r²SCAN gives CdNp4O12 (cadmium neptunium oxide) (P-1, triclinic) a calculated Eg (direct) of 1.07 eV and a calculated band gap including spin-orbit coupling of 0.52 eV. r²SCAN predicts that Sc5Pt4Si6 (Immm) has an average atomic basin volume of scandium from Bader analysis of 10.9 Å3, an average atomic basin volume of platinum from Bader analysis of 23.7 Å3 and an average atomic basin volume of silicon from Bader analysis of 16.5 Å3. r²SCAN gives InPO4·H2O (P-1, triclinic) a number of electrons in occupied 3p states per P atom of 1.0, a band center ε_3p − E_VBM of occupied P states of -4.69 eV, a number of electrons in occupied 2p states per O atom of 5.0 and a band center ε_2p − E_VBM of occupied O states of -2.70 eV. r²SCAN gives Ti3NbC2P2 (P3m1, trigonal) a ρ × λ (worst axis) of 24.2 ×10⁻¹⁶ Ω m². r²SCAN predicts that intermetallic TiCrMn (Amm2, orthorhombic) has an electronic DOS at the Fermi energy of 0.71 per eV per atom. r2SCAN+U gives Mn2TiV3(PO4)6 (P1, triclinic) an elastic stiffness C45 of 1.6 GPa, an elastic stiffness C46 of -3.5 GPa and an elastic stiffness C56 of -3.6 GPa. r²SCAN gives intermetallic Sr3Zn4 (Immm, orthorhombic) an atomic volume of 28.8 Å3/atom. r²SCAN predicts that HfTiAsP (P-6m2, hexagonal) has an average partial charge on hafnium by Bader partitioning of 1.73 e, an average partial charge on titanium by Bader partitioning of 1.48 e, an average partial charge on arsenic by Bader partitioning of -1.40 e and an average partial charge on phosphorus by Bader partitioning of -1.81 e. r2SCAN+rVV10 gives Ba2GeSe2S2 (P2_1/m, monoclinic) an effective hole mass parallel to b of 0.37 m₀, a m*h (8° off [101]) of 2.4 m₀ and a m*h (7° off [10−1]) of 3.3 m₀. r²SCAN predicts that intermetallic Ti2TaZn (P4/mmm, tetragonal) has a ρ × λ (worst axis) of 18.6 ×10⁻¹⁶ Ω m² and a spin polarization P of the electric current of 14 %. r²SCAN gives FeNi5P (iron nickel phosphide) (P4/mmm, tetragonal) a bulk modulus of 208 GPa. r2SCAN+rVV10 predicts that C20H12ClO2PS (P-1, triclinic) has a m*_DOS (electrons) of 7.2 m₀, an effective conduction band density of states (300 K) of 4.8e+20 per cm³, an E_CB2 − E_CB1 of 0.04 eV, a valence-band hole effective mass of 26 m₀, a hole DOS mass mdh of 12 m₀ and a NV (300 K) of 9.9e+20 per cm³.